First-principles data

At the BEEF-vdW level, In3S4 (space group C2/m) shows a D(E) averaged from about 0.4 eV below to about 0.4 eV above EF of 0.198 states/eV per atom. According to SOGGA11, Al replacing Sn in ordered Sn0.125Si0.875 (space group P2_1/m) (25% Al) has a D(E) averaged from about 0.4 eV below to about 0.4 eV above EF of 0.125 states/eV per atom. At the LDA level, neutral O in an interstitial position in BiAg14Au (space group Amm2) (32-atom cell) shows a D(E) averaged from about 0.4 eV below to about 0.4 eV above EF of 0.290 states/eV per atom. At the PBEsol level, Mn replacing Re in AgReF6 (space group R-3) (1 in 4) shows a D(E) averaged from about 0.4 eV below to about 0.4 eV above EF of 0.392 states/eV per atom, a spin polarisation near the Fermi level of 97.13 %, a total spin magnetic moment of the cell of 8 Bohr magnetons and a highest spin moment of any atom of 2.546 Bohr magnetons.